At the DFT-r2SCAN level, tungsten diffusion along the (10-13)[1-210] symmetric tilt grain boundary in hexagonal close-packed ruthenium (remark: this method missed its lab check) shows an activation energy for migration of the W–vacancy pair on Ru sites along [1-210] of 1.30 eV and an activation energy for migration of the W–vacancy pair on Ru sites along [30-3-2] of 3.01 eV.